First-principles data

Calculations on TiBO3 in C2/c with r²SCAN+U shifted to the HSE06 gap yield a computed offset of the absorption onset above the band gap of 0.30 eV, an energy at which direct absorption first reaches 10 per micrometre of 3.26 eV, a 589 nm absorption coefficient due to k-conserving transitions of 0.00 per μm and a maximum theoretical PV efficiency for a 0.5-micrometer-thick absorber (direct absorption only) of 5.5 %.

Calculations on Sn2Fr3Br7 in I4/mmm with r²SCAN+rVV10 shifted to the HSE06 gap yield a computed offset of the absorption onset above the band gap of 0.00 eV, an energy at which direct absorption first reaches 10 per micrometre of 2.07 eV, a 589 nm absorption coefficient due to k-conserving transitions of 11 per μm and a maximum theoretical PV efficiency for a 0.5-micrometer-thick absorber (direct absorption only) of 33.2 %.

With r²SCAN+rVV10 shifted to the HSE06 gap, we obtain for SnThLi2Se4 in P2/m a computed offset of the absorption onset above the band gap of 1.11 eV, an energy at which direct absorption first reaches 10 per micrometre of 2.58 eV, a 589 nm absorption coefficient due to k-conserving transitions of 0.44 per μm and a maximum theoretical PV efficiency for a 0.5-micrometer-thick absorber (direct absorption only) of 10.4 %.

Calculations on Co3VP4O16 in Pm with r²SCAN+U shifted to the HSE06 gap yield a computed offset of the absorption onset above the band gap of 0.21 eV, an energy at which direct absorption first reaches 10 per micrometre of 1.66 eV, a 589 nm absorption coefficient due to k-conserving transitions of 2.7 per μm and a maximum theoretical PV efficiency for a 0.5-micrometer-thick absorber (direct absorption only) of 23.9 %.

Calculations on BaLi3Sb2 in C2/m with r²SCAN+rVV10 shifted to the HSE06 gap yield a computed offset of the absorption onset above the band gap of 0.72 eV, an energy at which direct absorption first reaches 10 per micrometre of 1.93 eV, a 589 nm absorption coefficient due to k-conserving transitions of 12 per μm and a maximum theoretical PV efficiency for a 0.5-micrometer-thick absorber (direct absorption only) of 7.5 %.

With r²SCAN+rVV10 shifted to the HSE06 gap, we obtain for TbCeK2Te4 in P2/m (remark: 4f levels left out) a computed offset of the absorption onset above the band gap of 1.01 eV, an energy at which direct absorption first reaches 10 per micrometre of 3.50 eV, a 589 nm absorption coefficient due to k-conserving transitions of 0.25 per μm and a maximum theoretical PV efficiency for a 0.5-micrometer-thick absorber (direct absorption only) of 7.3 %.

With r²SCAN+rVV10 shifted to the HSE06 gap, we obtain for AgIn5Te8 in P-42m a computed offset of the absorption onset above the band gap of 0.09 eV, an energy at which direct absorption first reaches 10 per micrometre of 2.20 eV, a 589 nm absorption coefficient due to k-conserving transitions of 9.8 per μm and a maximum theoretical PV efficiency for a 0.5-micrometer-thick absorber (direct absorption only) of 29.7 %.

With r²SCAN+rVV10 shifted to the HSE06 gap, we obtain for InSe3 in P1 a computed offset of the absorption onset above the band gap of 0.05 eV, an energy at which direct absorption first reaches 10 per micrometre of 2.21 eV, a 589 nm absorption coefficient due to k-conserving transitions of 7.0 per μm and a maximum theoretical PV efficiency for a 0.5-micrometer-thick absorber (direct absorption only) of 28.2 %.